Computed values

IrO(CH$_{2}$CHCHCH$_{2}$)* dissociation to Ir(CH$_{2}$CHCHCH$_{2}$)* + O* at the (211) surface of iridium | r2SCAN+rVV10//rev-vdW-DF2 (remark: the same calculation in rev-vdW-DF2 missed its lab check; the barrier may be far too high, as the path may not begin at the reactant's lowest pose) | activation barrier relative to the adsorbed reactant: 0.69 eV
AlHF* dissociation to AlH* + F* at the (0001) surface of ruthenium | rev-vdW-DF2 (remark: this method missed its lab check) | activation barrier relative to the adsorbed reactant: 1.99 eV
the reaction Mo((CH3)3CN)2(N(CH3)2)2* → Mo(CH3C(CH2)(CH3)N)((CH3)3CN)(N(CH3)2)2* + H* on Mo(110) precovered with 9.1 O per nm², 1.75 nm² cell | RPBE//rev-vdW-DF2 (remark: the layer rearranges into a higher form than its reference, and a lower one may exist; the reactant is unbound in this method, so this means little) | activation barrier relative to the adsorbed reactant: 1.48 eV
OC(O)C(O)CC(O)O* dissociation to OC(O)CC(O)CO* + O* at the (111) surface of copper | rev-vdW-DF2 (remark: this method missed its lab check; a lower path, on which other bonds change too, may exist) | activation barrier relative to the adsorbed reactant: 1.33 eV
reaction AlH3(N(CH3)3)* → AlH3* + N(CH3)3* on Al/Sc-terminated Al3Sc(111) precovered with 10.3 Sc per nm², 1.16 nm² cell | r2SCAN+rVV10//rev-vdW-DF2 (remark: the same calculation in rev-vdW-DF2 missed its lab check on clean surfaces' barriers; may include the slab's own magnetism; it may split as it lands; further bonds break past the saddle) | activation barrier relative to the adsorbed reactant: 0.60 eV
CH$_{3}$CH(CH$_{3}$)OH* dissociation into CH$_{3}$CH(CH$_{3}$)O* and H* on the Si-terminated C49-TiSi$_{2}$(021) surface (a < c < b) | optB88-vdW//rev-vdW-DF2 (remark: the same calculation in rev-vdW-DF2 missed its lab check) | activation barrier relative to the adsorbed reactant: 0.41 eV | E$_{TS}$ − E(gas-phase reactant): -0.29 eV
the reaction SiH2I2* → SiHI2* + H* on Ni/Si-terminated NiSi(111) precovered with 2.6 Si per nm², 1.16 nm² cell | optB88-vdW//rev-vdW-DF2 (remark: the same calculation in rev-vdW-DF2 missed its lab check on clean surfaces' barriers; DFT didn't follow the whole path) | activation barrier relative to the adsorbed reactant: 0.43 eV | E$_{TS}$ − E(separately adsorbed products): 1.13 eV | E$_{TS}$ − E(gas-phase reactant): -0.29 eV
HN(CH$_{3}$)$_{2}$* dissociation to N(CH$_{3}$)$_{2}$* + H* at the (110) surface of tungsten | r2SCAN+rVV10//rev-vdW-DF2 (remark: the same calculation in rev-vdW-DF2 missed its lab check) | activation barrier relative to the adsorbed reactant: 0.85 eV | E$_{TS}$ − E(gas-phase reactant): -0.72 eV
reaction AlCpI2* → AlI2* + (Cp)* on Al/Ni-terminated NiAl(110) | rev-vdW-DF2 (remark: this method missed its lab check) | activation barrier relative to the adsorbed reactant: 0.27 eV | E$_{TS}$ − E(gas-phase reactant): -1.65 eV
surface decomposition of SiFI3* to SiFI2* + I* on the Si termination of NbSi2(10-12) | optB88-vdW//rev-vdW-DF2 (remark: the same calculation in rev-vdW-DF2 missed its lab check) | activation barrier relative to the adsorbed reactant: 0.17 eV | E$_{TS}$ − E(gas-phase reactant): -0.65 eV
the reaction NO* → N* + O* on Al-terminated RuAl(100) | rev-vdW-DF2 (remark: this method missed its lab check) | activation barrier relative to the adsorbed reactant: 0.02 eV
reaction Si(CH3)(OCH(CH2N(CH3)2)(CH3))* → dmap* + SiCH3* on Ni(111), dmap: 1-dimethylamino-2-propoxide | rev-vdW-DF2 (remark: this method missed its lab check) | activation barrier relative to the adsorbed reactant: 0.91 eV
the reaction CH3CHCH2* → CH2CHCH2* + H* on Al/Co-terminated CoAl(110) | r2SCAN+rVV10//rev-vdW-DF2 (remark: the same calculation in rev-vdW-DF2 missed its lab check; the slab's lower magnetic state isn't used) | activation barrier relative to the adsorbed reactant: 0.54 eV | E$_{TS}$ − E(gas-phase reactant): -1.13 eV
the reaction SiC* → C* + Si* on Rh(211) | r2SCAN+rVV10//rev-vdW-DF2 (remark: the same calculation in rev-vdW-DF2 missed its lab check; the slab's lower magnetic state isn't used) | activation barrier relative to the adsorbed reactant: 0.55 eV
the reaction CHNH* → CNH* + H* on Si-terminated CoSi2(111) | RPBE//rev-vdW-DF2 (remark: the barrier may be too low, as DFT didn't follow the whole path) | activation barrier relative to the adsorbed reactant: 1.22 eV
CH$_{2}$NH* dissociation to CHNH* + H* on Ni-terminated δ-Ni$_{2}$Si(100) (cell axes ordered b < a < c) | r2SCAN+rVV10//rev-vdW-DF2 (remark: the same calculation in rev-vdW-DF2 missed its lab check) | activation barrier relative to the adsorbed reactant: 0.50 eV | E$_{TS}$ − E(gas-phase reactant): -1.31 eV
reaction Mo((CH3)3CN)2* → Mo(CH3C(CH2)(CH3)N)((CH3)3CN)* + H* on Si-terminated hexagonal MoSi2(10-11) | r2SCAN+rVV10//rev-vdW-DF2 (remark: the same calculation in rev-vdW-DF2 missed its lab check) | activation barrier relative to the adsorbed reactant: 1.42 eV
dissociation step *Ti(NH$_{2}$)Br → *TiBr + *NH$_{2}$ on the (100) facet of TiN terminated by both N and Ti | optB88-vdW//rev-vdW-DF2 (remark: the same calculation in rev-vdW-DF2 missed its lab check) | activation barrier relative to the adsorbed reactant: 1.92 eV
Al(C$_{2}$H$_{5}$)$_{3}$I(ads) → Al(C$_{2}$H$_{5}$)$_{2}$I(ads) + C$_{2}$H$_{5}$(ads) on Al-terminated theta-CuAl$_{2}$(001) | RPBE//rev-vdW-DF2 (remark: the saddle is mainly another motion than the bond's breaking) | activation barrier relative to the adsorbed reactant: 0.40 eV
surface decomposition of Al(C$_{2}$H$_{5}$)$_{3}$I* to Al(C$_{2}$H$_{5}$)$_{3}$* + I* on the Al termination of Al$_{3}$Ti(110) | r2SCAN+rVV10//rev-vdW-DF2 (remark: the same calculation in rev-vdW-DF2 missed its lab check; only an estimate, as no saddle converged; a reactant or product has no intact minimum) | activation barrier relative to the adsorbed reactant: 0.41 eV
loss of one Cl atom from adsorbed AlHCl$_{2}$ to the Al/Ir-terminated IrAl(110) surface, leaving AlHCl* and Cl* | rev-vdW-DF2 (remark: this method missed its lab check; a bond is so stretched that an adsorbate may be little more than its pieces) | activation barrier relative to the adsorbed reactant: 0.34 eV
hydrogen transfer from adsorbed Ta(NH)Br$_{3}$ to the N-terminated ε-TaN(10$\bar{1}$1) surface to form adsorbed TaNBr$_{3}$ | rev-vdW-DF2 (remark: this method missed its lab check) | activation barrier relative to the adsorbed reactant: 0.60 eV
dissociation of adsorbed SiI$_{2}$CH$_{2}$CHCH$_{2}$ into adsorbed CH$_{2}$CHCH$_{2}$ and SiI$_{2}$ on the Si-terminated NiSi$_{2}$(111) surface | rev-vdW-DF2 (remark: this method missed its lab check; a reactant or product has no intact minimum; further bonds break past the saddle) | activation barrier relative to the adsorbed reactant: 0.97 eV
transfer of one hydrogen atom from adsorbed MoO$_{2}$(NH$_{3}$)Br to the Mo/N-terminated β-Mo$_{2}$N(001) surface to leave adsorbed MoO$_{2}$(NH$_{2}$)Br | rev-vdW-DF2 (remark: this method missed its lab check) | activation barrier relative to the adsorbed reactant: 0.50 eV